Calculated properties

Q: What does PBEsol ΔSCF on r2SCAN+rVV10 geometries give for a surface Hf atom (bonded to 5 O, and to Cl of the adsorbate; 0.8 Å below the adsorbate-free surface's top heavy atom; one of 2 alike) beside intact adsorbed TiCl4 on bare monoclinic HfO2(001) (coverage 0.95 per nm²) (remark: its lab check passed, but had no case like this; the surface is metastable, as it has a lower form; at best metastable, as a reacted form is lower; less sure for a transition metal in a compound)?
A: The Hf 4f7/2 chemical shift referenced to the substrate's own Hf 4f7/2 line is -0.04 eV.